DFT results

When NiRe2O8 (P-3m1) is calculated with SCAN+rVV10, the hole eff. mass (directional harmonic avg.) is 3.337 m_e and the maximum local spin moment is 1.702 μB.